Simulation summary

HSE06 hybrid DFT run on Lu4SnN2S (space group P-6m2) finished: N(E) within ~0.2 eV of EF = 0.246 states/eV per atom
MS2 run on MgTaPt2 (space group Pmm2) finished: N(E) within ~0.2 eV of EF = 0.535 states/eV per atom, mean Fermi speed = 5.215 10⁵ m/s
AM05 run on Sn2PbSi (space group I-42d), +2% uniaxial strain along [110], other dimensions held finished: N(E) within ~0.2 eV of EF = 0.091 states/eV per atom
DFT (PBEsol) run on MoNb3C2N2 (space group P4/mmm) finished: N(E) within ~0.2 eV of EF = 0.425 states/eV per atom, GH = 174.8 GPa, Young's modulus (Voigt–Reuss–Hill average) = 447.0 GPa, elastic tensor component C11 = 722.2 GPa, elastic tensor component C12 = 172.2 GPa, elastic tensor component C13 = 132.8 GPa
HSEsol+SOC run on cubic intermetallic AlPtCu4 (space group F-43m, no. 216), same cell size and shape as MgPtCu4 finished: N(E) within ~0.2 eV of EF = 0.268 states/eV per atom
DFT-LDA run on orthorhombic Hf2TaAlC4 (hafnium tantalum aluminum carbide) (space group Pmmm, no. 47) finished: N(E) within ~0.2 eV of EF = 0.127 states/eV per atom
DFT (PBEsol) run on monoclinic PbSi3C3Sn (space group Pm, no. 6), under biaxial strain of +2% in the (001) plane finished: N(E) within ~0.2 eV of EF = 0.290 states/eV per atom, ΔE vs. the undeformed cell = 8.048 meV/atom, mean biaxial stress (tension positive) = 3.966 GPa
TM run on rhombohedral Zr3C2 (zirconium carbide) (space group R-3m, no. 166) finished: N(E) within ~0.2 eV of EF = 0.419 states/eV per atom
r2SCAN meta-GGA run on HfCoNiSi3 (space group R3m) finished: N(E) within ~0.2 eV of EF = 0.313 states/eV per atom
r2SCAN+SOC run on tetragonal LuCoSi (lutetium cobalt silicide) (space group P4/nmm, no. 129) finished: N(E) within ~0.2 eV of EF = 0.634 states/eV per atom
r2SCAN+SOC run on WAs2 (space group C2/m) finished: N(E) within ~0.2 eV of EF = 0.343 states/eV per atom
r2SCAN meta-GGA run on tetragonal BaScSi (barium scandium silicide) (space group P4/nmm, no. 129) finished: N(E) within ~0.2 eV of EF = 0.938 states/eV per atom, ħω_p (directional average) = 2.615 eV, Drude plasma frequency for light polarized in the basal plane = 2.620 eV, intraband plasma frequency ωp (E ∥ c) = 2.605 eV, directionally averaged resistivity–mean free path product = 19.53 10⁻¹⁶ Ω m², ρλ perpendicular to the c-axis = 18.61 10⁻¹⁶ Ω m²
r2SCAN meta-GGA run on orthorhombic intermetallic HfTaMo4 (space group Cmmm, no. 65), same cell size and shape as TiTaMo4 finished: N(E) within ~0.2 eV of EF = 0.479 states/eV per atom, ħω_p (directional average) = 6.777 eV, directionally averaged resistivity–mean free path product = 8.636 10⁻¹⁶ Ω m²
r2SCAN+SOC run on tetragonal intermetallic RuSn2 (space group I4/mcm, no. 140) finished: N(E) within ~0.2 eV of EF = 0.610 states/eV per atom
HSE06 hybrid DFT run on Nb2B (space group R3m), on the lattice of Zr2B finished: N(E) within ~0.2 eV of EF = 0.649 states/eV per atom
HSE06 hybrid DFT run on Nb3Pd (space group Pm-3n) finished: N(E) within ~0.2 eV of EF = 0.637 states/eV per atom